TaNbWAl9 (space group Fmm2), neutral W-on-Al antisite (next to 8 Al, 2 Nb and 2 Ta), 36-atom cell / r²SCAN+SOC / density of states within about 0.4 eV of the Fermi level 0.334 states/eV per atom
HfCoGe (space group Pnma, no. 62), (100)-oriented surface, 12.8 Å slab / DFT-PBEsol / surface energy 2.42 J/m2
CaLa2Pd, (100)-oriented slab, approximately 11 Å thick, indexed in the ordered unit cell, with Sr on the outermost Ca sites / DFT-r2SCAN / work function 2.64 eV
coesite (silica), vanadium-for-Si substitution (site 2 of 2), sublattice concentration 1/8 / M08-HX / calculated widest gap near the Fermi level 7.559 eV / calculated gap between filled and empty levels 7.559 eV / net spin moment of the cell 1 μB / largest spin moment on one atom 0.942 μB; vs measured: undoped SiO2 (amorphous, fused silica): band gap 9.0 eV (298 K)